DFT results

Q: What does scalar-relativistic LDA give for the isolated neutral In–Xe diatomic system (collision treated classically, repulsive wall only, lowest state found, as a function of relative translational energy) (remark: not checked against measurements)?
A: The momentum-transport cross section for collisions at 100 eV is 5.81 Å², the momentum-transport cross section for collisions at 300 eV is 3.69 Å², the momentum-transport cross section for collisions at 1000 eV is 2.09 Å² and the momentum-transport cross section for collisions at 3000 eV is 1.12 Å².

Q: What does r2SCAN + T-matrix and Boltzmann transport give for Rh_{Si} in silicon (1E20 defects/cc, defect charge +1, free-carrier scattering off) (remark: this method missed its lab check on dopants that give free carriers)?
A: The suppression of the phonon thermal conductivity at room temperature is 54 % and the thermal resistivity increment ΔW (300 K) is 7.0 m K/kW.